First-principles data

[r²SCAN molecular dynamics] dimerized Si(100) (2×1) with a single Br chemisorbed on every dimer atom, one impact of a neutral 75 eV Ar atom, at normal incidence, aiming point 0.1 Å from the highest-lying atom (Br), impact line 0.10 Å from Br 2.1 Å higher than the top and 0.70 Å from Si at the top, slab temperature 0 K, depths taken below the host's highest atom, negative above it (remark: the slab is thin for this impact; one trajectory, not a mean): depth of the projectile (at 25 fs) = -3.53 Å, depth of the projectile (at 33.2 fs) = -4.10 Å, depth of the projectile (at 42.1 fs) = -4.73 Å
[harmonic transition-state theory on optB88-vdW//rev-vdW-DF2] reaction Co(iPr-amd)2* → Co(CH3CH(CH3)NC(CH3)NC(CH3)CH3)(iPr-amd)* + H* on Co/Si-terminated CoSi(100) precovered with 0.6 iPr-amd per nm², 1.56 nm² cell, iPr-amd: N,N'-diisopropylacetamidinate (remark: the same calculation in rev-vdW-DF2 missed its lab check on clean surfaces' barriers; an adsorbed state may be short-lived; DFT didn't follow the whole path; may be too fast, as any rise to the separated fragments isn't counted): log10 of the forward rate constant in s⁻¹ (200 °C) = -2.4, log10 of the forward rate constant in s⁻¹ (300 °C) = 0.2, log10 of the forward rate constant in s⁻¹ (400 °C) = 2.1